Computed values

At the r2SCAN level, Sn_In-N_O in bixbyite In2O3 in No. 206 (0 charge state, on the 6-fold coordinated In site (In–O = 2.18 Å)) (remark: such values missed their lab check, which had only other elements) shows an In 3d binding-energy shift from the defect-free crystal in the initial-state approximation (average of 2 atoms 2.6 Å from the defect center) of -0.14 eV, an initial-state In 3d core-level binding energy shift relative to the pristine crystal for an atom 2.9 Å from the defect center of -0.20 eV, an initial-state In 3d core-level binding energy shift relative to the pristine crystal for an atom 3.5 Å from the defect center of 0.07 eV and an initial-state In 3d core-level binding energy shift relative to the pristine crystal for an atom 4.2 Å from the defect center of 0.15 eV.